DFT results

Ag2CdGeSe4 [Fmm2] / PBE+D3(BJ) / energy relative to the I-4 order 8.735 meV/atom